We ran ωB97X-D3(BJ) on the reactant complex of the gas-phase ligand exchange WHF5 + BH3 → WH2F4 + BH2F (singlet) and found that its B-F distance (bond that the reaction forms) is 2.82 Å and its B-F Mayer bond order (bond that the reaction forms) is 0.00.

When the product complex of the gas-phase ligand exchange PtF6 + BCl3 → PtClF5 + BCl2F (triplet) is calculated with ωB97X-D3(BJ), the B-F distance (bond that the reaction forms) is 1.33 Å and the B-F Mayer bond order (bond that the reaction forms) is 1.26.